Calculated properties

r2SCAN run on RuBa2NaO6 [Fm-3m] finished: magnetic moment = 0.10 μB/atom
LDA run on ScFrSe2 [P6_3/mmc], rubidium replacing francium, 1 in every 8 substituted (remark: doubtful: it includes the strain energy of another functional's geometry) finished: substitution energy = -0.15 eV
r2SCAN+rVV10 run on Co2Pt6Ni [Fmmm], (010) surface, 22.5 Å film finished: work function = 5.43 eV
PET-OMat-S (machine-learned potential) run on Ga5P3Sb2 [Imm2], (100) surface, 8.1 Å film finished: surface energy = 0.52 J/m2
r2SCAN+SOC run on TiGe [Cmcm], (001) surface, t_film = 16.5 Å finished: density of states within about 0.2 eV of the Fermi level = 0.506 states/eV per atom
PBEsol+DMFT run on AlNiScN [P4/nmm], (100) surface, t_film = 8.3 Å finished: largest lasting moment of a d shell in the paramagnet = 0.184 μB, largest instantaneous moment of a d shell = 0.966 μB, mass enhancement of the quasiparticles = 1.298
WC run on ordered Rb0.5K0.5AgTe [P-3m1], (11-20) surface, t_film = 9.5 Å (remark: doubtful: it includes the strain energy of another functional's geometry) finished: surface energy = 0.41 J/m2
PBEsol run on infinite-layer CuSrO2 [P4/mmm], scandium replacing strontium, 1 in every 8 substituted finished: density of states within about 0.4 eV of the Fermi level = 0.175 states/eV per atom